Within DFT (r2SCAN), tetragonal MnCuAs (space group P4/nmm) is found to have an Im ε_inter at ħω = 0.5 eV of 16, an Im ε_inter at ħω = 0.75 eV of 9.2, an Im ε_inter at ħω = 1 eV of 16, an Im ε_inter at ħω = 1.25 eV of 21, an Im ε_inter at ħω = 1.5 eV of 21 and an Im ε_inter at ħω = 2 eV of 26. Within DFT (r2SCAN), La5RuPb3 (space group P63/mcm) is found to have a ρλ along the worst axis of 65.8 ×10⁻¹⁶ Ω m².